First-principles data

Within DFT (PBEsol), GaAl4P5 in Imm2 is found to have an ε_s of 11.
CdHgSe2 in P3m1 (-4.5% (11-20) biaxial strain, out-of-plane dimension fixed) was studied in Stillinger-Weber (force field), where its E_strain equals 45.96 meV/atom and its mean in-plane stress σ_∥ (positive = tensile) equals -6.365 GPa.
Within r2SCAN+D3(BJ), a sheet of Bi2Te2Se (+2% biaxial strain in its plane) is found to have an E_strain of 6.161 meV/atom and a mean in-plane stress (σ_xx + σ_yy)/2 (negative in compression) of 1.542 N/m.
Within PET-OMat-S+D3(BJ) (machine-learned potential), Cd4Te3Se in P-43m (remark: without LO-TO splitting) is found to have an ω_max(Γ) of 167 cm^-1.
Within DFT (PBEsol), Hf2TaC3 in P-3m1 is found to have a c-axis resistivity–mean free path product of 13.75 10⁻¹⁶ Ω m².
GeSi3 in P2/m was studied in DFT (r2SCAN), where its lowest optical-branch frequency at the BZ center (negative for an imaginary mode) equals 88.63 cm^-1.
Within DFT (PBE), FeNiO2 in P2/m is found to have a volume of 10 Å3/atom.
Within vdW-DF-cx, a nanosheet of SnZrBi2Br2 is found to have a calculated bandgap energy of 0.0 eV.
Zn5S4Se in I-4m2 was studied in PET-MAD-S 1.6 (machine-learned potential), where its volume equals 20 Å3/atom.
Within PET-MAD-S 1.6 (machine-learned potential), cubic perovskite BaMoO3 (at p = 10 GPa) is found to have a lowest optical-branch frequency at the BZ center (negative for an imaginary mode) of 162.6 cm^-1.
Within PET-OMAD-S (machine-learned potential), SnGeTe2 in R3m is found to have a lowest optical-branch frequency at the BZ center (negative for an imaginary mode) of 36.02 cm^-1.
SnGe6Si in Cm (-1.5% isotropic strain within the (001) plane) was studied in DFT (PBEsol), where its cell length a equals 14.87 Å, its b-axis lattice constant equals 4.001 Å, its unit-cell parameter c equals 7.056 Å, its mass density equals 5.162 g/cm3, its average nearest-neighbor distance ⟨d_NN⟩ equals 2.440 Å and its shortest Sn–neighbor distance in the first coordination shell equals 2.529 Å.